DFT results

We ran r2SCAN on BeCuAgGeS$_4$ (I-4) and found that its volume is 18.5 Å³/atom.
We ran r2SCAN on weberite-type La$_3$TaO$_7$ (Cmcm) (-3% uniaxial strain parallel to [010]) and found that its volume is 14.7 Å³/atom.